| Crystal | Space group | Functional | Result |
|---|---|---|---|
| Co5NiGa6 | Cmmm, orthorhombic | r2SCAN+SOC | magnetocrystalline anisotropy constant 0.086 MJ/m³; E_MAE 0.015 meV per magnetic atom |
| Sc2Ru3Ga | R-3m, rhombohedral | r2SCAN+SOC | magnetocrystalline anisotropy constant 0.45 MJ/m³; E_MAE 0.092 meV per magnetic atom; μ₀H_K 5.0 T; magnetic hardness parameter κ 3.33; theoretical (BH)_max 10 kJ/m³ |
| YTi4Co5 | P4/mmm, tetragonal | r2SCAN+SOC | magnetocrystalline anisotropy constant -0.27 MJ/m³ |
| Ti4FeCo | P4/mmm, tetragonal | r2SCAN+SOC | magnetocrystalline anisotropy constant 0.049 MJ/m³; E_MAE 0.013 meV per magnetic atom |